Simulation summary

With LAK + Landauer transport, we obtain for W at the (310)[001] Σ5 STGB of bcc Mo (Mo-site substitution, solute areal density 1.27 nm⁻²) (remark: the same calculation in r2SCAN missed its lab check on pure metals' clean boundaries; the solute hardly binds there; the solute's site lies off the boundary plane; may not be converged) a ΔγGB (specific resistance change from the clean GB) of 0.007 fΩ m², a RA product of 0.710 fΩ m², a mean electron reflectance of 45.6 % and an area-normalised Landauer conductance, G/A of 0.6430 ×10¹⁵ S/m².
Calculations on Sn at the (10-11)[1-210] symmetric tilt grain boundary in hcp Ru (substituting for Ru, 1.52 solute atoms per nm²) with LAK + Landauer transport (remark: the same calculation in r2SCAN missed its lab check on pure metals' clean boundaries; may not be converged) yield a ΔγGB (specific resistance change from the clean GB) of 0.217 fΩ m², a RA product of 0.505 fΩ m², a mean electron reflectance of 45.1 % and an area-normalised Landauer conductance, G/A of 0.8941 ×10¹⁵ S/m².
With LDA + Landauer transport, we obtain for Mn segregated at the fcc Cu Σ5 (210)[001] symmetric tilt GB (Cu-site substitution, solute areal density 1.17 nm⁻²) (remark: the same calculation in r2SCAN missed its lab check on pure metals' clean boundaries; what a magnetic solute adds depends strongly on the functional; may not be converged) a ΔγGB (specific resistance change from the clean GB) of 0.057 fΩ m², a RA product of 0.194 fΩ m², a mean electron reflectance of 18.4 % and an area-normalised Landauer conductance, G/A of 0.9469 ×10¹⁵ S/m².